Calculated properties

We ran r2SCAN+rVV10 on Au5Ag4Ge (P4/mmm) (remark: doubtful: it includes the strain energy of another functional's geometry) and found that its formation energy is 0.0 eV per atom.
When ordered Hf0.25Ti0.75C (Cmce) is calculated with DFT (PBEsol), the formation energy is -0.4 eV per atom.
When BiIn2SbTe6 (Pm) is calculated with MACE-MPA-0 (machine-learned potential) (remark: doubtful: it includes the strain energy of another functional's geometry), the formation energy is -0.2 eV per atom.
We ran DFT (PBEsol) on WTi2Si2C5 (R3m) and found that its formation energy is 0.1 eV per atom.
We ran WC on Sr2TiSnO6 (Fm-3m) and found that its formation energy is -2.9 eV per atom.
We ran DFT-LDA on Cs2AgCuCl6 (I4/mmm) (remark: doubtful: it includes the strain energy of another functional's geometry) and found that its formation energy is -1.3 eV per atom.
When Ti3Pd4In2 (P-3m1) is calculated with WC (remark: doubtful: it includes the strain energy of another functional's geometry), the formation energy is -0.5 eV per atom.
When Ba2Ga2Al2Se7S (Cm) is calculated with DFT (PBEsol), the formation energy is -1.2 eV per atom.
We ran SG4 on MgPdF6 (R-3) (remark: doubtful: it includes the strain energy of another functional's geometry) and found that its formation energy is -2.1 eV per atom.
When a 2D sheet of NbSn3S8 (P2/m) (1 ML) is calculated with PET-MAD-S 1.6 (machine-learned potential) (remark: doubtful: it includes the strain energy of another functional's geometry), the formation energy is -0.6 eV per atom.
We ran r2SCAN meta-GGA on LiTiTe2 (P-3m1) and found that its formation energy is -1.0 eV per atom.
When VSn (P6/mmm) is calculated with PET-OMat-S (machine-learned potential), the formation energy is -0.1 eV per atom.
When LaSc2Al3 (P4/mmm) is calculated with MACE-MPA-0 (machine-learned potential), the formation energy is -0.4 eV per atom.
We ran revTPSS on MnVB6 (Cm) (remark: doubtful: it includes the strain energy of another functional's geometry) and found that its formation energy is -0.4 eV per atom.
When ordered Cs0.5Rb0.5HCl2 (I422) is calculated with DFT (PBEsol), the formation energy is -1.4 eV per atom.
We ran BEEF-vdW on Zr2NiGeSi (C2/m) (remark: doubtful: it includes the strain energy of another functional's geometry) and found that its formation energy is -0.8 eV per atom.
When Pb2CdO2BrCl (P-1) is calculated with DFT-LDA (remark: doubtful: it includes the strain energy of another functional's geometry), the formation energy is -1.3 eV per atom.
We ran MACE-MPA-0 (machine-learned potential) on BeHgS2 (R3m) and found that its formation energy is -0.4 eV per atom.
We ran PET-OMat-S (machine-learned potential) on Cu8TiPt2 (Cm) and found that its formation energy is -0.1 eV per atom.
When CaSn2S3 (I4/mmm) is calculated with r2SCAN+SOC, the formation energy is -1.1 eV per atom.
When Ge5Si (C2/m) is calculated with HSE06 hybrid DFT, the formation energy is 0.0 eV per atom.
When InSn2Te4 (I-42d) is calculated with DFT (PBEsol), the formation energy is -0.2 eV per atom.
When Ti9AlGa5 (Cm) is calculated with PET-OMat-S (machine-learned potential), the formation energy is -0.3 eV per atom.
When PdNb2Te6 (C2/m) is calculated with rVV10, the formation energy is -0.3 eV per atom.
When CsHIF7 (P-1) is calculated with PET-MAD-S 1.6 (machine-learned potential), the formation energy is -2.0 eV per atom.
We ran r2SCAN meta-GGA on KAg3ZrSe3S (R3m) and found that its formation energy is -0.9 eV per atom.
We ran SCAN+rVV10 on a 2D sheet of Sn2GeS2Se4 (C2/m) (1 ML) (remark: doubtful: it includes the strain energy of another functional's geometry) and found that its formation energy is -0.3 eV per atom.
When a 2D sheet of ordered WS1.5Te0.5 (C2/m) (1 ML) is calculated with BEEF-vdW (remark: doubtful: it includes the strain energy of another functional's geometry), the formation energy is -0.6 eV per atom.
We ran HSE06 hybrid DFT on Sr3NiAu (C2/m) (remark: doubtful: it includes the strain energy of another functional's geometry) and found that its formation energy is -0.3 eV per atom.
When Sb2H8IBr (P4mm) is calculated with r2SCAN+D3(BJ), the formation energy is 0.1 eV per atom.
We ran HSE06 hybrid DFT on K2CdSnS4 (C2) and found that its formation energy is -1.0 eV per atom.
We ran DFT (PBEsol) on Pd8AuZn2 (C2/m) and found that its formation energy is -0.3 eV per atom.